DFT results

4H-SiC, Rh_Si defect, at the h site of Si, total magnetic moment 0 μ_B for q = +1 and 1 μ_B for q = 0; HISS (remark: such values missed their lab check); relaxation energy (charge +1, from the geometry of charge 0): 0.36 eV; Huang Rhys factor (charge +1, from the geometry of charge 0): 5.0; effective phonon energy (charge +1, along the +1/0 configuration coordinate): 62 meV; relaxation energy (charge 0, from the geometry of charge +1): 0.37 eV; Huang Rhys factor (charge 0, from the geometry of charge +1): 5.1; effective phonon energy (charge 0, along the +1/0 configuration coordinate): 64 meV
monoclinic HfO2, Rh_i defect, μ_tot(q = +2) = 1 μB, μ_tot(q = +1) = 0 μB; HISS (remark: such values missed their lab check); relaxation energy (charge +2, from the geometry of charge +1): 0.97 eV; Huang Rhys factor (charge +2, from the geometry of charge +1): 25; effective phonon energy (charge +2, along the +2/+1 configuration coordinate): 31 meV; relaxation energy (charge +1, from the geometry of charge +2): 1.03 eV; Huang Rhys factor (charge +1, from the geometry of charge +2): 26; effective phonon energy (charge +1, along the +2/+1 configuration coordinate): 33 meV